Compound & Symmetry & System & Theory & Result \\
\hline
BiSbTe3 & - & sheet & HSE06@PBE & conduction band minimum below the vacuum level 4.22 eV \\
Hf2ZrNbTi4Si8 & Pmm2, No. 25 & - & DFT-PBE & theoretical density 6.222 g/cm³; mean NN distance 2.642 Å; unit-cell edge length a 3.730 Å; b-axis length 7.624 Å; unit-cell parameter c 8.984 Å; average bond length from Zr to its 12 closest atoms 2.915 Å \\